First-principles data

compound	space group	case	functional	remark	result
PdBaP	P63/mmc, #194	-	DFT (LDA)	doubtful	density of states within about 0.2 eV of the Fermi level 0.625 states/eV per atom
Mo5Sc	C2/m, #12	-	WC	-	density of states within about 0.2 eV of the Fermi level 0.685 states/eV per atom
L21 SnFe2Ti	-	-	PBEsol+SOC	-	density of states within about 0.2 eV of the Fermi level 0.269 states/eV per atom; mean Fermi velocity 1.520 10⁵ m/s
SiS2F5	C2/m, #12	in the SiSe2F5 lattice	DFT-r2SCAN	-	density of states within about 0.2 eV of the Fermi level 0.169 states/eV per atom